Computed values

Formula & Symmetry & System & Functional & Remark & Result \\
\hline
monoclinic HfO2 & P21/c & Mg on Hf's site, net spin 0 μB at charge 0 and 1 μB at charge -1 & HSE06 & one charge is never the lowest (negative U); the carrier changes its orbital on the way; one vibration describes it poorly; the host also self-traps holes; from an extrapolated curve; such barriers missed their lab check, and real ones can be far lower & Marcus capture barrier (hole capture at charge -1) 0.23 eV \\
amorphous oxide with a metal composition of In:Ga:Zn = 1:1:2 & - & O atom (bonded to 1 Ga and 2 Zn; 3.21 Å from the defect) at an O vacancy (charge 0; the missing O was bonded to 2 In and 2 Zn; nearest metals Zn at 1.7 Å, In at 1.7 Å, In at 2.3 Å, Zn at 3.0 Å and Ga at 3.5 Å) & LAK on r²SCAN geometries & such values missed their lab check; a learned potential made the glass; the structure isn't a minimum in HSE06 & quadrupole coupling C_Q of ¹⁷O 4.53 MHz \\
4-atom Ta nucleus on a Cu(100) substrate & - & putative global minimum, unreacted with the surface & PBEsol & the same calculation in r2SCAN+rVV10 missed its lab check & binding energy per atom against isolated adatoms (positive if bound) 1.87 eV; energy to detach one atom as an isolated adatom 2.81 eV; energy per atom relative to the bulk metal 1.80 eV; binding energy per atom against free atoms (positive if bound) 7.13 eV; energy to split into adsorbed clusters of 2 and 2 atoms 3.09 eV \\
adsorbed NbCl5 on a bare monoclinic ZrO2 (-111) surface & - & undissociated, 0.75 molecules/nm² & RPBE-D3//r²SCAN+rVV10 & not checked against measurements & adsorption energy (negative if bound) -2.76 eV \\
*SiCl3OCH3 → *SiCl2OCH3 + *Cl on TaSi2(10-12) (Si-terminated) & - & - & rev-vdW-DF2 & this method missed its lab check & activation barrier from the adsorbed reactant 0.58 eV; energy of the transition state relative to the gas-phase reactant 0.06 eV \\
MoO(HCl)N adsorbate on the mixed molybdenum/nitrogen termination of beta-Mo2N(001) & - & - & optB88-vdW//rev-vdW-DF2 & the same calculation in rev-vdW-DF2 missed its lab check; some starts fell apart, so it may be short-lived & formation energy (against Mo(s), HCl(g), NH3(g), H2O(g) and H2(g)) -1.18 eV \\
amorphous phase of InGaZnO4 & - & reaction Ga-O + H2 → Ga-H + H-O of one molecule with one Ga-O bond, at one 1.89 Å bond picked for a low transition state, with the attacked Ga bonded to 5 O, and the leaving O to 2 Ga and 1 Zn at angles of 96° and 149° to the bond, in the product & r²SCAN+rVV10 & a learned potential made the glass; other bonds change too; reducing the cations instead may be far more favourable; the attacked bond doesn't fully break & Bader charge of the attacked Ga 1.92 e; Bader charge of the leaving O -1.33 e; Bader charge of the molecule's attacking H -0.45 e; Bader charge of the transferred H 0.65 e \\
the gas-phase dissociative electron attachment e⁻ + SiMe3(NH2) → SiMe2(NH2)⁻ + CH3 & - & - & B2GP-PLYP-D3(BJ)//ωB97X-D3(BJ) & not checked against measurements & thermochemical threshold energy at 0 K 3.12 eV \\
interstitial Ir in a-SiN:H with 20 at.% H & - & q = 0, cell-to-cell mean & r2SCAN & not checked against measurements; the glass is a bond-switching model; may be too low, as a lower state was found & barrier to migrate 10 Å from its lowest site 3.54 eV \\
amorphous oxide with a metal composition of In:Ga:Zn = 4:1:1 & - & O atom (neighbours Zn at 1.97 Å (which has 4 O), Zn at 2.06 Å (4 O), In at 2.13 Å (6 O), In at 2.14 Å (6 O)), quenched, defect-free, sample ID 3, 1 eV broadening applied, energy calibrant: measured ZnO peak & LAK with a full core hole on r²SCAN geometries & not checked against measurements; a learned potential made the glass & peak cross-section of the O K-edge absorption (1st of 4 peaks) 0.87 Mb; peak cross-section of the O K-edge absorption (2nd of 4 peaks) 0.85 Mb; peak cross-section of the O K-edge absorption (3rd of 4 peaks) 0.69 Mb; peak cross-section of the O K-edge absorption (4th of 4 peaks) 0.35 Mb \\
MgAl2O4 spinel & Fd-3m & Cr on Mg's site & DD-RSH-CAM & this method missed its lab check on levels & emission width at 300 K (hole capture at charge 0) 0.87 eV \\
gaseous TiCl2(NEtMe) & - & name: dichloro(ethylmethylamido)titanium & binary-encounter-Bethe (BEB) theory on Hartree-Fock orbitals with an ωB97M-V threshold & not checked against measurements; Hartree-Fock's electronic state may differ from DFT's & peak total electron-impact ionization cross section 19.1 Å²; electron energy at the peak of the ionization cross section 76 eV \\